Computed values

NH2- and NH-containing a-Si3N4 in a rearranged atomic configuration, one impact of a neutral 50 eV Ar atom, incident along the normal, on a line that passes 1.32 Å from N 3.1 Å below the top and 1.86 Å from N 2.8 Å below the top, slab at 0 K, at the moment of the greatest force on the projectile; r²SCAN molecular dynamics (remark: the slab is thin for this impact; one trajectory, not a mean; a learned potential made the glass); depth of the impinging particle referenced to the topmost atom of the host (positive downwards) 2.64 Å